We ran r²SCAN on N on Si's site next to a vacancy of Si in 4H-SiC [P63mc] (in the lowest form on its migration path) (remark: the supercell may bias an open shell's anisotropy; not checked against measurements) and found that its lowest principal value of the force dipole tensor at defect charge q = -2, Fermi level at the top of the valence band (positive when it dilates the crystal) is -21.0 eV, its middle principal elastic dipole moment at charge -2, Fermi level at VBM (sign convention: positive expands the crystal) is -9.0 eV and its maximum principal elastic dipole, charge -2, EF − E_VBM = 0 (positive for expansion) is -6.5 eV.